{"formula": "MgScCu4", "sg": "F-43m", "case": "+1% uniaxial strain along [111]", "xc": "OFR2", "electronic DOS in a window of about ±0.2 eV centered on the Fermi energy [states/eV per atom]": 0.517, "ΔE vs. the undeformed cell [meV/atom]": 0.511, "axial stress under uniaxial loading (tensile positive) [GPa]": 1.823}
{"formula": "Si3C", "sg": "Imm2", "case": "-4.5% biaxial strain in the (001) plane", "xc": "TPSS", "electronic DOS in a window of about ±0.2 eV centered on the Fermi energy [states/eV per atom]": 0.213}